Simulation summary

TiNiP (Pnma); DFT-r2SCAN; electrical resistivity at 300 K 84.7 uOhm cm